Calculations on In4O4I3Br [Cm] with rVV10 yield a formation enthalpy of -1.29 eV atom⁻¹.